{"formula": "Sn2ZrTiO6", "sg": "Amm2, #38", "case": "+1.5% isotropic strain within the (001) plane", "xc": "SevenNet-0 (machine-learned potential)", "E(ε) − E(0) [meV atom⁻¹]": 3.950, "average in-plane normal stress (+ tensile, − compressive) [GPa]": 2.925}
{"formula": "Pb3S2Se", "sg": "P-3m1, #164", "case": "+0.75% uniaxial strain parallel to [0001]", "xc": "SevenNet-0 (machine-learned potential)", "E(ε) − E(0) [meV atom⁻¹]": 0.174, "axial stress under uniaxial loading (tensile positive) [GPa]": 0.266}
{"formula": "Ge3Si13", "sg": "Cm", "case": "+1.6% biaxial strain in the (001) plane", "xc": "PET-OMAD-S (machine-learned potential)", "E(ε) − E(0) [meV atom⁻¹]": 4.833, "average in-plane normal stress (+ tensile, − compressive) [GPa]": 2.357}
{"formula": "CuBiOTe", "sg": "P4/nmm", "case": "+3% uniaxial strain along [001], other dimensions held", "xc": "PET-OMAD-S (machine-learned potential)", "E(ε) − E(0) [meV atom⁻¹]": 4.778, "axial stress under uniaxial loading (tensile positive) [GPa]": 2.668}
{"formula": "Ge3Si3N8", "sg": "R-3m, #166", "case": "+2.4% uniaxial strain parallel to [1-100]", "xc": "PBEsol", "E(ε) − E(0) [meV atom⁻¹]": 8.132, "axial stress under uniaxial loading (tensile positive) [GPa]": 11.97}
{"formula": "SiGe", "sg": "P63mc, #186", "case": "-3% isotropic strain within the (0001) plane", "xc": "PBEsol", "E(ε) − E(0) [meV atom⁻¹]": 25.72, "average in-plane normal stress (+ tensile, − compressive) [GPa]": -6.685}
{"formula": "Cd2Hg2S3Se", "sg": "P3m1, #156", "case": "+1% isotropic strain within the (10-10) plane", "xc": "Stillinger-Weber (force field)", "E(ε) − E(0) [meV atom⁻¹]": 1.800, "average in-plane normal stress (+ tensile, − compressive) [GPa]": 1.115}
{"formula": "low cristobalite (SiO2)", "case": "-1% uniaxial strain parallel to [001]", "xc": "SevenNet-0 (machine-learned potential)", "E(ε) − E(0) [meV atom⁻¹]": 0.198, "axial stress under uniaxial loading (tensile positive) [GPa]": -0.409}
{"formula": "Sc2InGaO6", "sg": "P-3m1, #164", "case": "+2% isotropic strain within the (0001) plane", "xc": "PBEsol", "E(ε) − E(0) [meV atom⁻¹]": 11.04, "average in-plane normal stress (+ tensile, − compressive) [GPa]": 7.249}
{"formula": "Ag2CuSn", "sg": "P21/m, #11", "case": "(001) in-plane biaxial strain of +3%, no out-of-plane cell relaxation", "xc": "PET-MAD-S 1.6 (machine-learned potential)", "E(ε) − E(0) [meV atom⁻¹]": 17.21, "average in-plane normal stress (+ tensile, − compressive) [GPa]": 4.958}
{"formula": "Ge2BiSbTe5", "sg": "Cm, #8", "case": "(010) in-plane biaxial strain of +3%, no out-of-plane cell relaxation", "xc": "PBE", "E(ε) − E(0) [meV atom⁻¹]": 8.355, "average in-plane normal stress (+ tensile, − compressive) [GPa]": 1.174}
{"formula": "CdHgSe2", "sg": "P-4m2, #115", "case": "+1% isotropic strain within the (001) plane", "xc": "revPBE", "E(ε) − E(0) [meV atom⁻¹]": 0.654, "average in-plane normal stress (+ tensile, − compressive) [GPa]": 0.343}
{"formula": "ZrSnS4", "sg": "P2/m", "case": "+2% uniaxial strain along [001]", "xc": "LDA", "E(ε) − E(0) [meV atom⁻¹]": 2.716, "axial stress under uniaxial loading (tensile positive) [GPa]": 2.021}
{"formula": "ZrMoN2", "sg": "P-6m2, #187", "case": "-2% isotropic strain within the (10-10) plane", "xc": "SevenNet-0 (machine-learned potential)", "E(ε) − E(0) [meV atom⁻¹]": 9.790, "average in-plane normal stress (+ tensile, − compressive) [GPa]": -7.036}
{"formula": "HfZrTi2Se8", "sg": "C222", "case": "-0.75% biaxial strain in the (010) plane", "xc": "r2SCAN", "E(ε) − E(0) [meV atom⁻¹]": 1.779, "average in-plane normal stress (+ tensile, − compressive) [GPa]": -1.446}
{"formula": "Ge2Si3", "sg": "C2/m, #12", "case": "-2.4% isotropic strain within the (001) plane", "xc": "PBEsol", "remark": "doubtful", "E(ε) − E(0) [meV atom⁻¹]": 12.77}